Calculated properties

BiTeI on GaS by HSE06 with r2SCAN's spin-orbit shift => theoretical band gap of GaS 3.30 eV, theoretical band gap of BiTeI 1.17 eV
TeO2/MoO3 bilayer by HSE06 with r2SCAN's spin-orbit shift (remark: unreliable, as it has next to no gap) => theoretical band gap of MoO3 3.04 eV, theoretical band gap of TeO2 3.67 eV
WTeS/PtTe2 bilayer by HSE06 with r2SCAN's spin-orbit shift => theoretical band gap of PtTe2 0.646 eV, theoretical band gap of WTeS 1.65 eV
MoSSe on PtS2 by HSE06 with r2SCAN's spin-orbit shift => theoretical band gap of PtS2 2.62 eV, theoretical band gap of MoSSe 1.94 eV
BiTeCl/SiH bilayer by HSE06 with r2SCAN's spin-orbit shift (remark: unreliable, as it has next to no gap) => theoretical band gap of SiH 2.91 eV, theoretical band gap of BiTeCl 1.54 eV
WSeTe on MoSe2 by HSE06 with r2SCAN's spin-orbit shift => theoretical band gap of MoSe2 1.79 eV, theoretical band gap of WSeTe 1.49 eV
WS2/PtSSe bilayer by HSE06 with r2SCAN's spin-orbit shift => theoretical band gap of PtSSe 2.11 eV, theoretical band gap of WS2 2.04 eV
PtSeS/PdSe2 bilayer by HSE06 with r2SCAN's spin-orbit shift => theoretical band gap of PdSe2 2.25 eV, theoretical band gap of PtSeS 2.11 eV
TeO2/SnS2 bilayer by HSE06 with r2SCAN's spin-orbit shift => theoretical band gap of SnS2 2.46 eV, theoretical band gap of TeO2 3.67 eV
PbI2/MoO3 bilayer by HSE06 with r2SCAN's spin-orbit shift (remark: unreliable, as it has next to no gap) => theoretical band gap of MoO3 3.04 eV, theoretical band gap of PbI2 2.54 eV
WS2/ZrS2 bilayer by HSE06 with r2SCAN's spin-orbit shift => theoretical band gap of ZrS2 1.98 eV, theoretical band gap of WS2 2.04 eV